{"compound": "bond scission of adsorbed CH2CHCHCH2 that gives CH2CHCHCH* and H* on rhodium (100)", "method": "optB88-vdW//rev-vdW-DF2", "remark": "not checked against measurements", "reaction energy with each species adsorbed separately [eV]": 0.09}
{"compound": "(111) surface of germanium with one Br atop every top-layer Ge atom", "system": "etch step (*Ge)2GeBr2 + HCl(g) → (*Ge)GeBr2Cl + *GeH (HCl breaking the Ge-Ge back bond; once the site has reacted with 1 Br2), 1.25 nm² cell", "method": "rev-vdW-DF2//r2SCAN+rVV10", "remark": "not checked against measurements; an adsorbed atom starts beneath the surface; includes the strain of a crowded layer; other bonds change too; the path was followed in a higher electronic state", "energy of the product relative to the separated reactants [eV]": -1.40}
{"compound": "glassy As2Se3", "system": "reaction As-Se + NH3 → As-NH2 + H-Se of one molecule with one As-Se bond, at one 2.5 Å bond picked as typical, with the attacked As bonded to 3 Se, and the leaving Se to 2 As at an angle of 88° to the bond", "method": "PBE0-D3(BJ) on r2SCAN+rVV10 geometries", "remark": "the same calculation in r2SCAN+rVV10 missed its lab check on reaction energies; a learned potential made the glass; the attacked bond doesn't fully break", "reaction energy relative to the gas-phase molecule and the pristine glass (negative = exothermic) [eV]": 1.08}
{"compound": "Si(111)-2×2 with adatoms, otherwise clean", "system": "reaction I* + H* → HI(g) (recombinative desorption) at an adatom and the nearest rest atom (Si-I and Si-H), 1.54 nm² cell", "method": "rev-vdW-DF2//r2SCAN+rVV10", "remark": "not checked against measurements", "overall reaction energy, products separated [eV]": 2.47}